We ran r²SCAN + SOC on V2AlC MAX phase in P63/mmc (remark: not checked against measurements) and found that its ballistic conductance per area (across the (0001) plane) is 0.323 ×10¹⁵ S/m², its ballistic conductance per area (across the (10-10) plane) is 0.758 ×10¹⁵ S/m², its ballistic conductance per area (across the (11-20) plane) is 0.756 ×10¹⁵ S/m², its ballistic conductance per area (across the (10-11) plane) is 0.748 ×10¹⁵ S/m² and its ballistic conductance per area (mean over all planes) is 0.645 ×10¹⁵ S/m².
When the band of the Hf-O stretch of OH bonded to Hf (mixed with the motion of the slab's own bonds; the highest in wavenumber of 3 such; one mode per cell) at the reacting site before the step Hf-O-H* + ZrCl4 → Hf-O-ZrCl3* + HCl (earlier: HfCl4 binds at O-H and loses Cl as HCl, then H2O replaces the grafted group's Cl with OH, releasing HCl (three times)) on (101)-oriented alpha-cristobalite SiO2 with 4.9 Q3 Si-OH surface sites per nm² (1.6 nm² cell) is calculated with rev-vdW-DF2, the mean length of the stretching bonds is 1.925 Å.